Calculated properties

DFT-r2SCAN run on a-Ga23Ge8Te48Se21 (remark: a learned potential made the glass) finished: static dielectric constant = 23.256
DFT-r2SCAN run on amorphous 80.2HfO2-15.6Ta2O5-4.2Y2O3 (mol%) (remark: a learned potential made the glass) finished: static dielectric constant = 18.953
DFT-r2SCAN run on a-Hf0.54Si0.25Al0.21O1.153N0.494 (remark: a learned potential made the glass) finished: static dielectric constant = 15.365
DFT-r2SCAN run on amorphous 62.6SiO2-25.7MgO-7.3Al2O3-4.5B2O3 (mol%) (remark: a learned potential made the glass) finished: static dielectric constant = 5.625
DFT-r2SCAN run on amorphous 53.3Ta2O5-10.7Bi2O3-14.8SiO2-21.3TeO2 (mol%) (remark: a learned potential made the glass) finished: static dielectric constant = 18.757
DFT-r2SCAN run on amorphous 51Ta2O5-40Nb2O5-9Bi2O3 (mol%) (remark: a learned potential made the glass) finished: static dielectric constant = 19.915
r2SCAN+rVV10 run on amorphous Ge24Te44Se32 (remark: a learned potential made the glass) finished: static dielectric constant = 16.2
DFT-r2SCAN run on amorphous 70Al2O3-30Ta2O5 (mol%) (remark: a learned potential made the glass) finished: static dielectric constant = 11.171
DFT-r2SCAN run on amorphous 46.6SiO2-22.7Al2O3-30.7CaO (mol%) (remark: a learned potential made the glass) finished: static dielectric constant = 7.197
DFT-r2SCAN run on a-Ge41S30Te24Se5 (remark: a learned potential made the glass) finished: static dielectric constant = 16.595
DFT-r2SCAN run on amorphous 60.8Ta2O5-33.3GeO2-5.8Ga2O3 (mol%) (remark: a learned potential made the glass) finished: static dielectric constant = 13.675
DFT-r2SCAN run on amorphous Zr91Hf9 oxide (remark: a learned potential made the glass) finished: static dielectric constant = 25.387
DFT-r2SCAN run on amorphous 47.3BaO-21.2Al2O3-31.5SiO2 (mol%) (remark: a learned potential made the glass) finished: static dielectric constant = 9.697
DFT-r2SCAN run on a-Ge22As11Sb5Te62 (remark: a learned potential made the glass) finished: static dielectric constant = 26.698
DFT-r2SCAN run on a-Si40C19N30H11 (ρ = 2.540 g/cm³) (remark: a learned potential made the glass) finished: static dielectric constant = 8.792
DFT-r2SCAN run on a-Si55N14H31 (ρ = 1.885 g/cm³) (remark: a learned potential made the glass) finished: static dielectric constant = 8.595
DFT-r2SCAN run on amorphous 46Al2O3-29.2GeO2-24.8SiO2 (mol%) (remark: a learned potential made the glass) finished: static dielectric constant = 7.882
DFT-r2SCAN run on amorphous 71ZnO-29SiO2 (mol%) (remark: a learned potential made the glass) finished: static dielectric constant = 9.417
DFT-r2SCAN run on amorphous 53SiO2-47MgO (mol%) (remark: a learned potential made the glass) finished: static dielectric constant = 6.394
DFT-r2SCAN run on amorphous 37.1HfO2-17.2La2O3-30.5SiO2-15.2Ta2O5 (mol%) (remark: a learned potential made the glass) finished: static dielectric constant = 16.434
DFT-r2SCAN run on amorphous Al74P16Si10 oxide (remark: a learned potential made the glass) finished: static dielectric constant = 6.651
DFT-r2SCAN run on amorphous Si15Ge5Se80 (remark: a learned potential made the glass) finished: static dielectric constant = 6.480
DFT-r2SCAN run on amorphous 39ZnO-29.7SnO2-28.7ZrO2-2.6Ga2O3 (mol%) (remark: a learned potential made the glass) finished: static dielectric constant = 16.415
DFT-r2SCAN run on amorphous 87SiO2-13SrO (mol%) (remark: a learned potential made the glass) finished: static dielectric constant = 5.280
DFT-r2SCAN run on amorphous 42In2O3-47.3ZnO-10.7Al2O3 (mol%) (remark: a learned potential made the glass) finished: static dielectric constant = 14.299
DFT-r2SCAN run on amorphous 58.7ZnO-20.7HfO2-8.7In2O3-12GeO2 (mol%) (remark: a learned potential made the glass) finished: static dielectric constant = 15.266
DFT-r2SCAN run on amorphous 69.5In2O3-22ZnO-8.5SnO2 (mol%) (remark: a learned potential made the glass) finished: static dielectric constant = 18.177
DFT-r2SCAN run on amorphous 28.1In2O3-51.9ZnO-20Ga2O3 (mol%) (remark: a learned potential made the glass) finished: static dielectric constant = 14.477
DFT-r2SCAN run on amorphous Si90Ca10 oxide (remark: a learned potential made the glass) finished: static dielectric constant = 4.660
DFT-r2SCAN run on amorphous Hf92Al8 oxide (remark: a learned potential made the glass) finished: static dielectric constant = 19.106
DFT-r2SCAN run on amorphous In57Hf24Zn12Ga7 oxide (remark: a learned potential made the glass) finished: static dielectric constant = 17.805
DFT-r2SCAN run on amorphous 23.7TiO2-3.1La2O3-73.2TeO2 (mol%) (remark: a learned potential made the glass) finished: static dielectric constant = 22.595